| Compound | Space group | Case | Method | ¹⁴N A-tensor eigenvalue of smallest magnitude [MHz] | Intermediate-magnitude principal value of the ¹⁴N hyperfine tensor [MHz] | Largest-magnitude principal component of the nitrogen-14 hyperfine interaction [MHz] | Core spin-polarisation contribution to the ¹⁴N Fermi contact term [MHz] |
|---|---|---|---|---|---|---|---|
| beta-Si3N4 | #176 | Ta_i center, charge +1, spin 1, about S6 symmetry, nucleus: N with 3 Si at 1.71 to 1.73 Å, 4.46 Å from the atom with the most spin, mean of 6 alike | HSE06 | 0.42 | 0.42 | 0.73 | -0.04 |